DFT results

DFT-LDA run on Ti2ZrS3Se3 [P3m1] finished: electronic density of states near the Fermi level (within about 0.4 eV) = 0.286 states/eV per atom
DFT (PBE) run on Co2ZrSi2 [I4/mmm], Mn substituting for Co, 1 in 10 (remark: doubtful: it includes the strain energy of another functional's geometry) finished: ΔE_sub = 0.7 eV